formula & symmetry & functional & result \\
\hline
CsRbB2Br8 & P-3 & r²SCAN+rVV10 & energy of formation -1.09 eV per atom \\
KCuPO4 & P21 & r2SCAN & hole mass (along b) 27 m_e \\
C8H16Au2N8Pt & P-1 & HSE06 & calculated band gap 2.73 eV \\
MnFeIr4Ga2 & P4/mmm & r2SCAN & colour CIELAB (L*) 77; colour CIELAB (a*) -1; colour CIELAB (b*) 1; colour CIELAB (C*) 1 \\